First-principles data

CuCo2As (No. 62); PBE; calculated band gap on the k-point mesh, which may exceed the true gap (0 if below 0.1 eV): 0.00 eV